{"formula": "NaBiS2", "sg": "C2/m", "xc": "r2SCAN+rVV10", "ρ [g/cm3]": 5.29, "E_compound − E_competing phases [meV/atom]": 9, "cohesive energy (E_coh) [eV/atom]": 3.33}
{"formula": "AcS₃Y", "sg": "Pnma, #62", "xc": "hybrid DFT (HSE06)", "computed bandgap [eV]": 3.48}
{"formula": "ScTa24As16S16", "sg": "Pm", "xc": "DFT (r2SCAN)", "cell volume per atom [A^3/atom]": 18.4}
{"formula": "TbGeSe3", "sg": "P21/c", "xc": "r2SCAN+D4", "remark": "4f levels left out", "computed E_g (direct) [eV]": 1.83}
{"formula": "Bi₁₂O₂₈ReRhTa₂", "sg": "P1, #1", "xc": "hybrid DFT (HSE06)", "heat of formation [eV/atom]": -1.45}
{"formula": "AgP₂S₆Ti", "sg": "C2, #5", "xc": "r2SCAN+rVV10", "elastic shear modulus [GPa]": 11, "Young's modulus [GPa]": 28}
{"formula": "Ni4FeO5", "sg": "I4/m", "xc": "r2SCAN+U", "E_compound − E_competing phases [meV/atom]": 35}
{"formula": "BiCu₆O₈", "sg": "Fm3̄m, #225", "xc": "DFT (r2SCAN)", "elastic shear modulus [GPa]": 43, "Young's modulus [GPa]": 116}
{"formula": "Ta₂O₅ (tantalum(V) oxide)", "sg": "Fm3̄m, #225", "xc": "derived from HSE06, and from the study of self-trapping (r2SCAN, with the carrier's self-interaction removed), with any spin-orbit correction", "computed band gap (including any spin-orbit correction) minus the self-trapped electron level depth [eV]": 3.98}
{"formula": "CaMgS₂ (112̄2)", "sg": "P3m1, #156", "xc": "r2SCAN+rVV10", "surface energy σ [J/m2]": 0.75}
{"formula": "O₄PbTh", "sg": "P2₁/c, #14", "xc": "r2SCAN+rVV10", "net magnetization [μ_B/atom]": 0.00}
{"formula": "BaSn2Te2", "sg": "P-3m1", "case": "(01-11) surface", "xc": "r2SCAN+rVV10", "WF [eV]": 4.52}
{"formula": "GaHf₅N₄₀Zn₁₈Zr₁₅", "sg": "P1, #1", "xc": "DFT (r2SCAN)", "incompressibility [GPa]": 186}
{"formula": "AcCl₃La₂O₆W (101̄)", "sg": "P2₁/m, #11", "xc": "r2SCAN+rVV10", "surface energy σ [J/m2]": 0.67}
{"formula": "AgBiNa₁₁Nb₃O₁₆", "sg": "Cm, #8", "xc": "r2SCANh", "heat of formation [eV/atom]": -2.10}
{"formula": "In₂P₃Se₆Zr₆ (0001)", "sg": "P6₃/m, #176", "xc": "DFT (r2SCAN)", "surface energy σ [J/m2]": 0.10}
{"formula": "Cs2PtO2", "sg": "I4/mmm", "xc": "hybrid DFT (HSE06)", "computed E_g (direct) [eV]": 2.94}
{"formula": "NaBa3CaSiS4", "sg": "I-4", "case": "neutral S vacancy", "xc": "DFT (r2SCAN)", "change in total cell magnetization due to one vacancy [μB]": 0.85}
{"formula": "CdO₂Sr", "sg": "R3̄m, #166", "xc": "HSE06 with spin-orbit coupling where it matters, at 300 K", "electron density-of-states effective mass (HSE06) [m_e]": 0.29}
{"formula": "AsNiSc", "sg": "P6̄2m, #189", "xc": "DFT (r2SCAN)", "heat of formation [eV/atom]": -1.05}
{"formula": "TeO3", "sg": "P63/mmc", "xc": "DFT (r2SCAN)", "ρ [g/cm3]": 4.95, "E_compound − E_competing phases [meV/atom]": 36, "cohesive energy (E_coh) [eV/atom]": 3.60, "experimental value": "TeO3 (amorphous, α): density 5.075 g/cm³ (289 K)"}
{"formula": "FGa₂LuMgSe₆Sr", "sg": "P312, #149", "xc": "r2SCAN+rVV10", "incompressibility [GPa]": 48}
{"formula": "LiNbO2", "sg": "P-6m2", "xc": "hybrid DFT (HSE06)", "computed bandgap [eV]": 2.46}
{"formula": "Al₂Se₂Te (100)", "sg": "Cc, #9", "xc": "r2SCAN+rVV10", "remark": "may be polar", "surface energy σ [J/m2]": 0.58}